Simulation summary

## Na₂Te in Fm3̄m
optB86b-vdW results
calculated smallest direct band-gap energy Eg,dir: 2.07 eV

## BaPd(IO₃)₄ in P1
r2SCAN meta-GGA results
binding energy per atom relative to free atoms: 3.25 eV/atom